First-principles data

## LaLu0.25Ga0.75O3/Ag0.5K0.5TaO3 heterojunction, coherently strained to (001)-oriented BaTiO3
a dielectric-dependent hybrid + SOC results
remark: this method failed a lab check: barrier for electrons
conduction band discontinuity ΔE_c (positive if higher in Ag0.5K0.5TaO3): -2.39 eV

## Ge/Ge0.25Si0.75 heterojunction, coherently strained to (001)-oriented Si0.03Ge0.97
HSE06 + SOC results
conduction band discontinuity ΔE_c (positive if higher in Ge0.25Si0.75): -0.568 eV
valence band discontinuity ΔE_v (positive if higher in Ge): 0.411 eV
calculated band gap E_g of Ge: 0.715 eV
calculated band gap E_g of Ge0.25Si0.75: 0.557 eV

## GaP0.75As0.25/Al0.9375In0.0625As heterojunction, coherently strained to (001)-oriented AlP0.75Sb0.25
HSE06 + SOC results
conduction band discontinuity ΔE_c (positive if higher in Al0.9375In0.0625As): -0.0548 eV
valence band discontinuity ΔE_v (positive if higher in GaP0.75As0.25): 0.276 eV
calculated band gap E_g of GaP0.75As0.25: 1.68 eV
calculated band gap E_g of Al0.9375In0.0625As: 1.90 eV

## In0.9375Ga0.0625Sb/In0.8125Ga0.1875Sb on In0.8125Ga0.1875Sb(001)
HSE06 + SOC results
conduction band discontinuity ΔE_c (positive if higher in In0.8125Ga0.1875Sb): -0.0167 eV
valence band discontinuity ΔE_v (positive if higher in In0.9375Ga0.0625Sb): 0.0266 eV
calculated band gap E_g of In0.9375Ga0.0625Sb: 0.0766 eV
calculated band gap E_g of In0.8125Ga0.1875Sb: 0.0865 eV

## Ge/Si heterojunction, coherently strained to (001)-oriented Si0.03Ge0.97
HSE06 + SOC results
conduction band discontinuity ΔE_c (positive if higher in Si): -0.765 eV
valence band discontinuity ΔE_v (positive if higher in Ge): 0.536 eV
calculated band gap E_g of Ge: 0.715 eV
calculated band gap E_g of Si: 0.486 eV
lab value: the interface of Si with Ge: conduction band offset 0.222 eV (in size, 298 K, n-Ge on p-Si heterojunction, capacitance-voltage), valence band offset 0.4 eV (Ge's edge is the higher, inferred from common Al2O3 conduction band reference, not a direct heterojunction, internal photoemission)

## AlP/AlP0.0625As0.9375 heterojunction, coherently strained to (001)-oriented GaAs
HSE06 + SOC results
conduction band discontinuity ΔE_c (positive if higher in AlP0.0625As0.9375): 0.424 eV
valence band discontinuity ΔE_v (positive if higher in AlP): -0.324 eV
calculated band gap E_g of AlP: 1.89 eV
calculated band gap E_g of AlP0.0625As0.9375: 1.99 eV

## BaTi0.25Sn0.75O3/KNbO3 heterojunction, coherently strained to (001)-oriented KNbO3
a dielectric-dependent hybrid + SOC results
remark: this method failed a lab check: barrier for electrons
conduction band discontinuity ΔE_c (positive if higher in KNbO3): -1.33 eV

## Al0.375In0.625P/In0.375Ga0.625As0.9375P0.0625 heterojunction, coherently strained to (001)-oriented In0.5Al0.5P
HSE06 + SOC results
conduction band discontinuity ΔE_c (positive if higher in In0.375Ga0.625As0.9375P0.0625): -0.623 eV
valence band discontinuity ΔE_v (positive if higher in Al0.375In0.625P): -0.719 eV
calculated band gap E_g of Al0.375In0.625P: 2.22 eV
calculated band gap E_g of In0.375Ga0.625As0.9375P0.0625: 0.880 eV

## Si0.9375Ge0.0625/Si0.28125Ge0.71875 on Si(001)
HSE06 + SOC results
conduction band discontinuity ΔE_c (positive if higher in Si0.28125Ge0.71875): 0.245 eV
valence band discontinuity ΔE_v (positive if higher in Si0.9375Ge0.0625): -0.688 eV
calculated band gap E_g of Si0.9375Ge0.0625: 1.07 eV
calculated band gap E_g of Si0.28125Ge0.71875: 0.630 eV

## CdTe/CdS0.25Te0.75 on CdS0.25Te0.75(001)
HSE06 + SOC results
conduction band discontinuity ΔE_c (positive if higher in CdS0.25Te0.75): -0.296 eV
valence band discontinuity ΔE_v (positive if higher in CdTe): 0.213 eV
calculated band gap E_g of CdTe: 1.24 eV
calculated band gap E_g of CdS0.25Te0.75: 1.16 eV

## Ge/Sn0.03125Si0.96875 heterojunction, coherently strained to (001)-oriented Si0.25Ge0.75
HSE06 + SOC results
conduction band discontinuity ΔE_c (positive if higher in Sn0.03125Si0.96875): -0.660 eV
valence band discontinuity ΔE_v (positive if higher in Ge): 0.614 eV
calculated band gap E_g of Ge: 0.704 eV
calculated band gap E_g of Sn0.03125Si0.96875: 0.659 eV

## In0.75Ga0.25As0.5Sb0.5/In0.0625Al0.3125Ga0.625Sb heterojunction, coherently strained to (001)-oriented InAs
HSE06 + SOC results
conduction band discontinuity ΔE_c (positive if higher in In0.0625Al0.3125Ga0.625Sb): 0.877 eV
valence band discontinuity ΔE_v (positive if higher in In0.75Ga0.25As0.5Sb0.5): -0.0716 eV
calculated band gap E_g of In0.75Ga0.25As0.5Sb0.5: 0.156 eV
calculated band gap E_g of In0.0625Al0.3125Ga0.625Sb: 0.961 eV

## Ga0.5In0.5P/In0.125Al0.0625Ga0.8125As0.375P0.625 heterojunction, coherently strained to (001)-oriented GaAs
HSE06 + SOC results
conduction band discontinuity ΔE_c (positive if higher in In0.125Al0.0625Ga0.8125As0.375P0.625): 0.0906 eV
valence band discontinuity ΔE_v (positive if higher in Ga0.5In0.5P): -0.224 eV
calculated band gap E_g of Ga0.5In0.5P: 1.94 eV
calculated band gap E_g of In0.125Al0.0625Ga0.8125As0.375P0.625: 1.81 eV

## GaAs/In0.375Al0.625P on GaAs(001)
HSE06 + SOC results
conduction band discontinuity ΔE_c (positive if higher in In0.375Al0.625P): 0.0392 eV
valence band discontinuity ΔE_v (positive if higher in GaAs): 0.798 eV
calculated band gap E_g of GaAs: 1.30 eV
calculated band gap E_g of In0.375Al0.625P: 2.14 eV

## Zn0.625Cd0.375S0.5625Se0.4375/In0.1875Al0.4375Ga0.375As0.6875P0.3125 heterojunction, coherently strained to (110)-oriented GaAs
HSE06 + SOC results
remark: this method failed a lab check: barrier for electrons
conduction band discontinuity ΔE_c (positive if higher in In0.1875Al0.4375Ga0.375As0.6875P0.3125): 0.642 eV

## In0.1875Al0.3125Ga0.5As0.75P0.25/In0.8125Ga0.1875As0.0625P0.9375 heterojunction, coherently strained to (001)-oriented Al0.75Ga0.25As
HSE06 + SOC results
conduction band discontinuity ΔE_c (positive if higher in In0.8125Ga0.1875As0.0625P0.9375): -0.384 eV
valence band discontinuity ΔE_v (positive if higher in In0.1875Al0.3125Ga0.5As0.75P0.25): 0.0872 eV
calculated band gap E_g of In0.1875Al0.3125Ga0.5As0.75P0.25: 1.79 eV
calculated band gap E_g of In0.8125Ga0.1875As0.0625P0.9375: 1.50 eV

## Ga0.5625In0.4375Sb/In0.3125Al0.25Ga0.4375Sb heterojunction, coherently strained to (001)-oriented In0.375Al0.625Sb
HSE06 + SOC results
conduction band discontinuity ΔE_c (positive if higher in In0.3125Al0.25Ga0.4375Sb): 0.265 eV
valence band discontinuity ΔE_v (positive if higher in Ga0.5625In0.4375Sb): 0.0790 eV
calculated band gap E_g of Ga0.5625In0.4375Sb: 0.227 eV
calculated band gap E_g of In0.3125Al0.25Ga0.4375Sb: 0.571 eV

## Ge0.15625Si0.84375/Si heterojunction, coherently strained to (001)-oriented Si
HSE06 + SOC results
conduction band discontinuity ΔE_c (positive if higher in Si): -0.0420 eV
valence band discontinuity ΔE_v (positive if higher in Ge0.15625Si0.84375): 0.164 eV
calculated band gap E_g of Ge0.15625Si0.84375: 1.00 eV
calculated band gap E_g of Si: 1.12 eV

## Zn0.6875Cd0.3125Se/Zn0.125Mg0.875S0.3125Se0.6875 on Zn0.875Cd0.125Se(001)
HSE06 + SOC results
conduction band discontinuity ΔE_c (positive if higher in Zn0.125Mg0.875S0.3125Se0.6875): 0.647 eV
valence band discontinuity ΔE_v (positive if higher in Zn0.6875Cd0.3125Se): 0.918 eV
calculated band gap E_g of Zn0.6875Cd0.3125Se: 1.90 eV
calculated band gap E_g of Zn0.125Mg0.875S0.3125Se0.6875: 3.47 eV

## SrSn0.25Ti0.75O3/KTaO3 on SrTiO3(001)
a dielectric-dependent hybrid + SOC results
remark: this method failed a lab check: barrier for electrons
conduction band discontinuity ΔE_c (positive if higher in KTaO3): -0.192 eV

## AlSb0.1875As0.8125/Al0.4375In0.5625As heterojunction, coherently strained to (001)-oriented InP
HSE06 + SOC results
conduction band discontinuity ΔE_c (positive if higher in Al0.4375In0.5625As): -0.223 eV
valence band discontinuity ΔE_v (positive if higher in AlSb0.1875As0.8125): 0.0247 eV
calculated band gap E_g of AlSb0.1875As0.8125: 1.49 eV
calculated band gap E_g of Al0.4375In0.5625As: 1.29 eV

## Ge/Al0.25Ga0.75P0.6875Sb0.3125 on GaAs(110)
HSE06 + SOC results
remark: this method failed a lab check: barrier for electrons
conduction band discontinuity ΔE_c (positive if higher in Al0.25Ga0.75P0.6875Sb0.3125): 0.227 eV

## Ga0.6875In0.3125As/Ga0.8125In0.1875As heterojunction, coherently strained to (001)-oriented GaAs
HSE06 + SOC results
conduction band discontinuity ΔE_c (positive if higher in Ga0.8125In0.1875As): 0.102 eV
valence band discontinuity ΔE_v (positive if higher in Ga0.6875In0.3125As): 0.0544 eV
calculated band gap E_g of Ga0.6875In0.3125As: 0.878 eV
calculated band gap E_g of Ga0.8125In0.1875As: 1.03 eV

## AlP0.9375As0.0625/AlAs heterojunction, coherently strained to (001)-oriented GaAs
HSE06 + SOC results
conduction band discontinuity ΔE_c (positive if higher in AlAs): 0.417 eV
valence band discontinuity ΔE_v (positive if higher in AlP0.9375As0.0625): -0.316 eV
calculated band gap E_g of AlP0.9375As0.0625: 1.87 eV
calculated band gap E_g of AlAs: 1.97 eV

## Si0.5Ge0.375Sn0.125/Ge0.96875Si0.03125 heterojunction, coherently strained to (110)-oriented Ge
HSE06 + SOC results
conduction band discontinuity ΔE_c (positive if higher in Ge0.96875Si0.03125): 0.125 eV
valence band discontinuity ΔE_v (positive if higher in Si0.5Ge0.375Sn0.125): -0.232 eV
calculated band gap E_g of Si0.5Ge0.375Sn0.125: 0.831 eV
calculated band gap E_g of Ge0.96875Si0.03125: 0.724 eV

## Ga0.5Al0.5As/Ga0.0625Al0.9375As heterojunction, coherently strained to (001)-oriented Ga0.5Al0.5As
HSE06 + SOC results
conduction band discontinuity ΔE_c (positive if higher in Ga0.0625Al0.9375As): -0.231 eV
valence band discontinuity ΔE_v (positive if higher in Ga0.5Al0.5As): 0.255 eV
calculated band gap E_g of Ga0.5Al0.5As: 1.96 eV
calculated band gap E_g of Ga0.0625Al0.9375As: 1.98 eV

## SrTi0.5Sn0.5O3/KTaO3 heterojunction, coherently strained to (001)-oriented GdScO3
a dielectric-dependent hybrid + SOC results
remark: this method failed a lab check: barrier for electrons
conduction band discontinuity ΔE_c (positive if higher in KTaO3): -1.30 eV